{"formula": "Cr1 F3 O3 Rb3", "sg": "R3", "case": "on the lattice of Rb3MoO3F3", "xc": "CHGNet 0.3.0+D3(BJ) (machine-learned potential)", "remark": "without LO-TO splitting", "highest-frequency Γ mode without LO–TO splitting [cm⁻¹]": 862}
{"formula": "Rb2TeO2F4", "sg": "I4/m", "xc": "DFT-PBEsol", "remark": "without LO-TO splitting", "highest-frequency Γ mode without LO–TO splitting [cm⁻¹]": 804}
{"formula": "Mo1 Si6 Ta2", "sg": "C222", "xc": "DFT-r2SCAN", "remark": "without LO-TO splitting", "highest-frequency Γ mode without LO–TO splitting [cm⁻¹]": 424}
{"formula": "PH4Br (phosphonium bromide)", "sg": "P4/nmm", "case": "+1.5% shear strain between [100] and [001]", "xc": "HSE06+D3", "remark": "without LO-TO splitting", "highest-frequency Γ mode without LO–TO splitting [cm⁻¹]": 2497}
{"formula": "InGeSb", "sg": "P63mc", "case": "on the lattice of InSnSb", "xc": "DFT-PBEsol", "remark": "without LO-TO splitting", "highest-frequency Γ mode without LO–TO splitting [cm⁻¹]": 156}
{"formula": "Br2 Cl1 In1 Mg1", "sg": "P4/mmm", "case": "+3% uniaxial strain along [110]", "xc": "DFT-HSE06", "remark": "without LO-TO splitting", "highest-frequency Γ mode without LO–TO splitting [cm⁻¹]": 319}
{"formula": "Ge1 Mn2 Pt1", "sg": "P4/mmm", "case": "-3.6% uniaxial strain along [100], other dimensions held", "xc": "HSE12", "remark": "without LO-TO splitting", "highest-frequency Γ mode without LO–TO splitting [cm⁻¹]": 258}
{"formula": "La1 O6 Sr2 Ta1", "sg": "R-3", "xc": "CAM-B3LYP", "remark": "without LO-TO splitting", "highest-frequency Γ mode without LO–TO splitting [cm⁻¹]": 794}
{"formula": "Cr1 Nb1 Ru1 Ta1", "sg": "P4mm", "xc": "DFT-PBEsol", "remark": "without LO-TO splitting", "highest-frequency Γ mode without LO–TO splitting [cm⁻¹]": 287}
{"formula": "ordered Cs0.5Rb0.5BiF4", "sg": "C2", "xc": "DFT-PBEsol", "remark": "without LO-TO splitting", "highest-frequency Γ mode without LO–TO splitting [cm⁻¹]": 420}
{"formula": "O6 Sr3 Y2", "sg": "I4/mmm", "xc": "DFT-r2SCAN", "remark": "without LO-TO splitting", "highest-frequency Γ mode without LO–TO splitting [cm⁻¹]": 623}
{"formula": "K2HfNbO6", "sg": "Fm-3m", "xc": "DFT-PBEsol", "remark": "without LO-TO splitting", "highest-frequency Γ mode without LO–TO splitting [cm⁻¹]": 844}
{"formula": "C2 Cs1 O2", "sg": "C2/m", "xc": "DFT-r2SCAN", "remark": "without LO-TO splitting", "highest-frequency Γ mode without LO–TO splitting [cm⁻¹]": 1789}
{"formula": "Pd1 Ti1 Zr1", "sg": "I4mm", "xc": "DFT-PBEsol", "remark": "without LO-TO splitting", "highest-frequency Γ mode without LO–TO splitting [cm⁻¹]": 269}
{"formula": "Ba5Ta4O15", "sg": "P-3m1", "case": "-1.6% uniaxial strain along [1-100]", "xc": "DFT-HSE06", "remark": "without LO-TO splitting", "highest-frequency Γ mode without LO–TO splitting [cm⁻¹]": 884}
{"formula": "N3 Ti4", "sg": "Cmmm", "xc": "MACE-MPA-0 (machine-learned potential)", "remark": "without LO-TO splitting", "highest-frequency Γ mode without LO–TO splitting [cm⁻¹]": 598}
{"formula": "N1 Ti6", "sg": "P-31m", "case": "+1% biaxial strain in the (0001) plane", "xc": "DFT-r2SCAN", "remark": "without LO-TO splitting", "highest-frequency Γ mode without LO–TO splitting [cm⁻¹]": 547}
{"formula": "NaCdPO4 (sodium cadmium phosphate)", "sg": "I-4", "case": "+1.5% biaxial strain in the (100) plane", "xc": "DFT-PBEsol", "remark": "without LO-TO splitting", "highest-frequency Γ mode without LO–TO splitting [cm⁻¹]": 991}
{"formula": "LiLa2NbO6", "sg": "R3", "xc": "DFT-r2SCAN", "remark": "doubtful; without LO-TO splitting", "highest-frequency Γ mode without LO–TO splitting [cm⁻¹]": 739}
{"formula": "C1 Ga1 Sc2", "sg": "R3m", "xc": "DFT-HSE06", "remark": "without LO-TO splitting", "highest-frequency Γ mode without LO–TO splitting [cm⁻¹]": 543}
{"formula": "As1 Au1 Ca1", "sg": "P6_3mc", "xc": "PET-OMAD-S (machine-learned potential)", "remark": "without LO-TO splitting", "highest-frequency Γ mode without LO–TO splitting [cm⁻¹]": 221}
{"formula": "Sn1 Te4 Zr1", "sg": "I-4", "xc": "PET-OMAD-S (machine-learned potential)", "remark": "without LO-TO splitting", "highest-frequency Γ mode without LO–TO splitting [cm⁻¹]": 228}
{"formula": "Pb1 V2", "sg": "I4/mmm", "xc": "DFT-HSE06", "remark": "without LO-TO splitting", "highest-frequency Γ mode without LO–TO splitting [cm⁻¹]": 280}
{"formula": "Hg7 Se3 Te4", "sg": "R3m", "xc": "Stillinger-Weber (force field)", "remark": "without LO-TO splitting", "highest-frequency Γ mode without LO–TO splitting [cm⁻¹]": 207}